DFT results

crystal & system & theory & remark & binding energy (positive if bound) relative to interstitial H 4.3 Å into the β-Ga2O3 (Fermi level at the VBM of β-Ga2O3) [eV] & binding energy (positive if bound) relative to interstitial H 4.3 Å into the β-Ga2O3 (Fermi level at mid-gap of β-Ga2O3) [eV] \\
\hline
C on O's site with added H near the interface of amorphous Al2O3 on β-Ga2O3(-201) & 0.8 Å into the β-Ga2O3 from interface 1 & DFT-HSE06 & one site in one model; the defect moves or rebonds away from this site; the passivant doesn't stay bonded at the defect; an unsure charge correction; not checked against measurements & -0.16 & -0.16 \\